{"compound": "Y3RuNi2", "space_group": "No. 123", "method": "r²SCAN", "phonon contribution to the basal-plane electrical resistivity at 300 K [uOhm cm]": 14.07, "c-axis ρ_e-ph at 300 K [uOhm cm]": 7.862, "electron-phonon coupling constant λ": 0.180, "electron mean free path (EMFP) at 300 K [nm]": 13.00}
{"compound": "NbCu2", "space_group": "No. 139", "method": "r²SCAN", "phonon contribution to the basal-plane electrical resistivity at 300 K [uOhm cm]": 16.47, "c-axis ρ_e-ph at 300 K [uOhm cm]": 23.40, "electron-phonon coupling constant λ": 0.935, "electron mean free path (EMFP) at 300 K [nm]": 3.813}
{"compound": "Ti6GaC", "space_group": "No. 148", "method": "GGA-PBEsol", "remark": "doubtful", "phonon contribution to the basal-plane electrical resistivity at 300 K [uOhm cm]": 147.3, "c-axis ρ_e-ph at 300 K [uOhm cm]": 99.51, "electron-phonon coupling constant λ": 0.554, "electron mean free path (EMFP) at 300 K [nm]": 1.569}
{"compound": "TiTa2Mo6", "space_group": "P-31m", "method": "r²SCAN", "phonon contribution to the basal-plane electrical resistivity at 300 K [uOhm cm]": 8.545, "c-axis ρ_e-ph at 300 K [uOhm cm]": 6.934, "electron-phonon coupling constant λ": 0.315, "electron mean free path (EMFP) at 300 K [nm]": 11.06}
{"compound": "HfWC", "space_group": "No. 157", "method": "r²SCAN", "phonon contribution to the basal-plane electrical resistivity at 300 K [uOhm cm]": 65.40, "c-axis ρ_e-ph at 300 K [uOhm cm]": 77.69, "electron-phonon coupling constant λ": 0.382, "electron mean free path (EMFP) at 300 K [nm]": 3.950}
{"compound": "V2GaC", "space_group": "R-3m", "method": "r²SCAN", "phonon contribution to the basal-plane electrical resistivity at 300 K [uOhm cm]": 24.85, "c-axis ρ_e-ph at 300 K [uOhm cm]": 24.63, "electron-phonon coupling constant λ": 0.405, "electron mean free path (EMFP) at 300 K [nm]": 5.274}
{"compound": "Y3Si2", "space_group": "P4/mbm", "system": "on the lattice of Sc3Si2", "method": "GGA-PBEsol", "phonon contribution to the basal-plane electrical resistivity at 300 K [uOhm cm]": 81.03, "c-axis ρ_e-ph at 300 K [uOhm cm]": 111.3, "electron-phonon coupling constant λ": 0.556, "electron mean free path (EMFP) at 300 K [nm]": 2.315}
{"compound": "RuNi", "space_group": "No. 164", "method": "GGA-PBEsol", "phonon contribution to the basal-plane electrical resistivity at 300 K [uOhm cm]": 13.68, "c-axis ρ_e-ph at 300 K [uOhm cm]": 12.88, "electron-phonon coupling constant λ": 0.469, "electron mean free path (EMFP) at 300 K [nm]": 4.547}
{"compound": "La3AuN3", "space_group": "No. 123", "method": "r²SCAN", "phonon contribution to the basal-plane electrical resistivity at 300 K [uOhm cm]": 20.17, "c-axis ρ_e-ph at 300 K [uOhm cm]": 60.58, "electron-phonon coupling constant λ": 0.209, "electron mean free path (EMFP) at 300 K [nm]": 11.10}
{"compound": "Ca3Al4Sn2", "space_group": "No. 189", "method": "r²SCAN", "phonon contribution to the basal-plane electrical resistivity at 300 K [uOhm cm]": 38.53, "c-axis ρ_e-ph at 300 K [uOhm cm]": 18.32, "electron-phonon coupling constant λ": 0.435, "electron mean free path (EMFP) at 300 K [nm]": 8.380}
{"compound": "hcp Rh", "space_group": "No. 194", "method": "GGA-PBEsol", "phonon contribution to the basal-plane electrical resistivity at 300 K [uOhm cm]": 9.313, "c-axis ρ_e-ph at 300 K [uOhm cm]": 6.079, "electron-phonon coupling constant λ": 0.469, "electron mean free path (EMFP) at 300 K [nm]": 5.426, "measured": "Rh (Fm-3m): resistivity 4.5 μΩ cm (273 to 373 K), resistivity 4.5 μΩ cm (293 K, wrought metal), electron–phonon coupling constant 0.27 (empirical, from tunnelling, Tc and specific heat)"}
{"compound": "IrRh", "space_group": "No. 141", "method": "r²SCAN", "phonon contribution to the basal-plane electrical resistivity at 300 K [uOhm cm]": 6.166, "c-axis ρ_e-ph at 300 K [uOhm cm]": 7.520, "electron-phonon coupling constant λ": 0.415, "electron mean free path (EMFP) at 300 K [nm]": 7.135}